Simulation summary

Q: What does DFT-PBEsol give for Sc4Os3Ru3Co2 [No. 166] (2 + 2 superlattice)?
A: The theoretical E_g is 0.00 eV.

Task: estimate the SevenNet-0 (machine-learned potential) result for Sr2CaMgPb2 [No. 14] (2 + 2 superlattice).
Answer: bulk modulus B_0 29 GPa

Q: What does DFT-HSE06 give for Ir2GaSn [P-6m2]?
A: The density of states N(E) averaged over approximately E_F ± 0.4 eV is 0.263 states/eV per atom.

Q: What does DFT-HSE06 give for MgZnPd6Cu4 [No. 164] (1 + 1 superlattice) (remark: doubtful: it includes the strain energy of another functional's geometry)?
A: The heat of formation is -0.48 eV atom⁻¹.

Q: What does optPBE-vdW give for ordered Pt3Al0.5Ga0.5 [No. 166] (2 + 2 superlattice)?
A: The density of states N(E) averaged over approximately E_F ± 0.4 eV is 0.607 states/eV per atom.

Task: estimate the SevenNet-0 (machine-learned potential) result for cubic Laves phase ScAl2.
Answer: bulk modulus B_0 90 GPa

Q: What does DFT (LDA) give for a freestanding sheet of Sc2Se3?
A: The IP is 6.32 eV.

Q: What does HISS give for FeCo2Zn [No. 225]?
A: The density of states N(E) averaged over approximately E_F ± 0.4 eV is 0.403 states/eV per atom, the spin polarization ratio near the Fermi energy is -48.60 % and the maximum local spin moment is 3.224 Bohr magnetons.

Q: What does DFT-r2SCAN give for GdScCu4 [No. 51] (1 + 1 superlattice)?
A: The theoretical E_g is 0.00 eV.

Task: estimate the r2SCAN+D3(BJ) result for 1T-PdSe2 [No. 164].
Answer: density of states N(E) averaged over approximately E_F ± 0.4 eV 0.370 states/eV per atom, Hill shear modulus 23.95 GPa, Young's modulus (Voigt–Reuss–Hill average) 63.60 GPa, stiffness matrix element C11 147.9 GPa, stiffness matrix element C12 58.50 GPa and stiffness matrix element C13 38.75 GPa

Task: estimate the MACE-MPA-0 (machine-learned potential) result for Cu2C2N2SeS [P3m1] (1 + 1 superlattice).
Answer: Hill shear modulus 11.78 GPa, Young's modulus (Voigt–Reuss–Hill average) 32.56 GPa, frequency of the highest optical mode at Γ in the computed cell 2205 cm-1, isotropic Poisson ratio (VRH) 0.382, longitudinal wave velocity of the polycrystalline aggregate 4.401 km/s and polycrystalline shear wave velocity 1.924 km/s

Q: What does EAM (force field) give for ordered NiZr0.5Ti0.5 [No. 12] (2 + 2 superlattice) (remark: doubtful: it relaxed to a cell whose proportions differ from the given one's by over 8%)?
A: The Hill shear modulus is 42.35 GPa, the Young's modulus (Voigt–Reuss–Hill average) is 113.9 GPa, the isotropic Poisson ratio (VRH) is 0.345, the longitudinal wave velocity of the polycrystalline aggregate is 5.022 km/s, the polycrystalline shear wave velocity is 2.443 km/s and the elastic Debye temperature θ_D is 331.3 K.

Q: What does DFT (LDA) give for a freestanding sheet of TaSe2 (two layers, parallel, Se over Ta)?
A: The density of states N(E) averaged over approximately E_F ± 0.2 eV is 0.590 states/eV per atom.

Task: estimate the MVS result for HfRh2P2 [P-3m1].
Answer: density of states N(E) averaged over approximately E_F ± 0.4 eV 0.479 states/eV per atom

Task: estimate the mBJ result for KNbO3 [No. 38].
Answer: average electron effective mass 0.66 m_e

Task: estimate the MVS result for VMoSe2Te2 [No. 156].
Answer: density of states N(E) averaged over approximately E_F ± 0.4 eV 0.300 states/eV per atom, spin polarization ratio near the Fermi energy -1.26 % and maximum local spin moment 1.181 Bohr magnetons